Calculated properties

## TmNi4As2 (P42/mnm, no. 136)
DFT-r2SCAN results
volume: 13.6 Å³/atom

## Sr3MoO6 (R-3), Nb on Mo's site
r2SCAN, against HSE06's band edges results
defect's donor level, below the conduction-band bottom: 2.80 eV
defect's acceptor level, above the valence-band top: 1.12 eV
defect's deepest level, from the nearer band edge: 1.12 eV

## Na3GdI3Br3 (R3, no. 146)
an estimate of Ce³⁺'s light (r2SCAN+U ΔSCF and a learned potential's force constants, scaled to measurement) results
estimated energy of Ce³⁺'s 5d-4f emission: 3.17 eV

## Ba2Cu2S3 (C2/m), interstitial C
the study of a defect (r2SCAN+rVV10, against HSE06's band edges) results
defect's formation energy in mid-gap, under the growth that favours it: 3.97 eV
interstitial's formation energy in mid-gap, from its element: 3.97 eV

## Pt3Ge2 (Cmcm, no. 63), (110) face
DFT-r2SCAN results
remark: on (110), next to Pt
barrier to splitting gaseous CH4 in r2SCAN: 1.396 eV
energy of CH4's fragments side by side in r2SCAN: 0.79 eV
transition-state energy for splitting CH4 in r2SCAN: 1.40 eV

## PrGeSi (Imma, no. 74), (001) face
DFT-r2SCAN results
remark: on (001), next to Ge and Pr
barrier to splitting adsorbed H2 in r2SCAN: 0.65 eV
barrier to splitting gaseous H2 in r2SCAN: 0.528 eV
energy of H2's fragments side by side in r2SCAN: -0.01 eV
transition-state energy for splitting H2 in r2SCAN: 0.53 eV

## Cr3RhN (Pm-3m, no. 221)
DFT-r2SCAN results
density: 7.48 g/cm³
energy above competing phases: 69 meV/atom
cohesive energy: 4.47 eV/atom
states at Fermi level: 0.74 per eV per atom

## Sm3RuGa3 (C2/m, no. 12)
r2SCAN+rVV10 results
density: 8.02 g/cm³
energy above competing phases: 17 meV/atom
states at Fermi level: 0.60 per eV per atom

## Sr3Au4Ga4 (Immm, no. 71)
DFT-r2SCAN results
formation energy: -0.68 eV/atom

## Zr10Al3Sb3 (Fmm2, no. 42)
DFT-r2SCAN results
volume: 21.6 Å³/atom

## Zn2GaO2N (Cmc21, no. 36)
DFT-r2SCAN results
calculated band gap: 1.55 eV

## Mg3Ag2Cd3 (P-62m), (11-21) surface
RPBE results
adsorption energy of H by RPBE: 0.172 eV
adsorption energy of CO by RPBE: -0.23 eV
adsorption energy of H less that of CO by RPBE: 0.40 eV

## Cr2Ta2O11 (R-3m, no. 166)
mBJ results
calculated excess of the least direct gap over the band gap in mBJ: 0.00 eV

## Nb3Tc (P4/mmm), (210) surface
DFT-r2SCAN results
work function: 3.87 eV

## τ-Ti3Co20B6
DFT-r2SCAN results
bulk modulus: 238 GPa

## L10 PdZn (P4/mmm), (112) surface
DFT-r2SCAN results
work function: 4.48 eV

## Pb24ZrTi7O40 (P1, no. 1), (1-10) face
DFT-r2SCAN results
remark: perhaps lowered by a distortion
surface energy: 0.54 J/m2

## CdAs2O6 (P-31m, no. 162)
DFT-HSE06 results
calculated least direct gap: 4.72 eV

## CdBeO2 (I-42d, no. 122), (110) face
band alignment in G0W0 (on r2SCAN's bands) results
ionisation energy by G0W0: 7.42 eV
electron affinity by G0W0 at the most stable face: 4.00 eV

## Ni3B (Pnma), (110) surface, no spin
DFT-PBEsol results
surface energy: 2.70 J/m2

## SnMo31S64 (P-6m2)
r2SCAN+rVV10 results
formation energy: -0.94 eV/atom

## CuHf15O32 (P1)
PBE0 results
calculated band gap: 2.84 eV

## Mo2TcSe3 (P21/m)
DFT-r2SCAN results
density: 6.00 g/cm³
energy above competing phases: 10 meV/atom
cohesive energy: 4.76 eV/atom
states at Fermi level: 0.06 per eV per atom

## TaTe4 (P4/mcc), (100) surface
r2SCAN+rVV10 results
work function: 4.86 eV

## TaAu8 (I4/mmm, no. 139)
DFT-r2SCAN results
volume: 17.8 Å³/atom

## Ti3In (P21/m, no. 11)
DFT-r2SCAN results
largest atomic moment: 1.16 μB
magnetisation: 0.00 T
size of the spin polarisation at Fermi level: 0.00 %
lead of parallel spins over the best other order: -22 meV per magnetic atom

## V3WAl2C2 (P3m1, no. 156)
DFT-r2SCAN results
volume: 12.2 Å³/atom

## WCo3 (P-6m2, no. 187), (10-10) face
DFT-r2SCAN results
surface energy: 2.03 J/m2

## Sc2VPd9 (P4/mmm, no. 123)
DFT-r2SCAN results
density: 9.95 g/cm³
energy above competing phases: -2 meV/atom
cohesive energy: 4.81 eV/atom
states at Fermi level: 0.43 per eV per atom

## Pd8AgAu2 (C2/m, no. 12)
DFT-r2SCAN results
volume: 15.6 Å³/atom

## Mg16TiSn7Ge8P32 (I-4)
r2SCANh results
volume: 23.3 Å³/atom

## AgZn2AlSe4 (I-42m, no. 121)
HSE06 with spin-orbit coupling results
excess of the least direct gap over the band gap by HSE06 with spin-orbit coupling: 0.00 eV
narrowing of HSE06's band gap by spin-orbit coupling: 0.09 eV